Simulation summary

formula; space group; functional; cell volume per atom [Å3/atom]
ScRbF4; Cmc2_1; DFT-r2SCAN; 17.4
RhCr2O6; P4_2/mnm; DFT-r2SCAN; 9.7
AlLaI6; P-1; DFT-r2SCAN; 49.4
Ni2GaSi3; Pn-3m; DFT-r2SCAN; 13.3